Simulation summary

an O vacancy with added N near the interface of amorphous SiO2 on amorphous InGaZnO4 (model 2) (0.5 Å into the amorphous InGaZnO4 from interface 1) was studied in HISS (remark: one site in one model; shallow levels aren't counted; the passivant doesn't stay bonded at the defect; includes a wider rearrangement of the stack; a more oxidized form may be more stable; a charge that is stable in HSE06 wasn't tried in r2SCAN), where its equilibrium charge state for E<sub>F</sub> = E<sub>VBM</sub> of a-InGaZnO<sub>4</sub> equals 5 e.
Within hybrid DFT (HSE06), N_O with added H near the a-Al<sub>2</sub>O<sub>3</sub>/a-InGaZnO<sub>4</sub> interface (depth in a-InGaZnO<sub>4</sub> = 6.5 Å, relative to interface 1) (remark: one site in one model; shallow levels aren't counted; the passivant doesn't stay bonded at the defect; includes a wider rearrangement of the stack; a more oxidized form may be more stable; its depth differs with its charge) is found to have an equilibrium charge state for E<sub>F</sub> = E<sub>VBM</sub> of a-InGaZnO<sub>4</sub> of 6 e and a thermodynamically stable charge state for E<sub>F</sub> at the a-InGaZnO<sub>4</sub> CBM of 0.00 e.
interstitial O near the interface of amorphous HfO2 on amorphous InGaZnO4 (5.9 Å into the amorphous InGaZnO4 from interface 2, bonded to 1 In + 1 O + 1 Zn at charge 0, bonded to 1 Ga + 1 In + 1 Zn at charge -2) was studied in hybrid DFT (HSE06) (remark: one site in one model; shallow levels aren't counted; its depth differs with its charge), where its equilibrium charge state for E<sub>F</sub> = E<sub>VBM</sub> of a-InGaZnO<sub>4</sub> equals 0.00 e and its thermodynamically stable charge state for E<sub>F</sub> at the a-InGaZnO<sub>4</sub> CBM equals -2 e.